First-principles data

## Ta(NtBu)(NEt2)3 adsorbed on bare W(110), coverage 0.67 per nm², intact
rev-vdW-DF2 results
closest bonding distance of adsorbate Ta to surface W: 2.95 angstrom